DFT results

* cubic Y2O3 (space group Ia-3), Si on Y's site, charge +2, spin 1/2, on the Y site with 6 O at a mean 2.28 Å, about C1 symmetry, nucleus: Y with 6 O at 2.21 to 2.48 Å, 2.23 Å from the atom with the most spin: HSE06 (remark: the isotropic part lacks core polarization) isotropic hyperfine constant a of yttrium-89 8.55 MHz, Y-89 axial HFCC b (A∥ = a<sub>iso</sub> + 2b) 0.18 MHz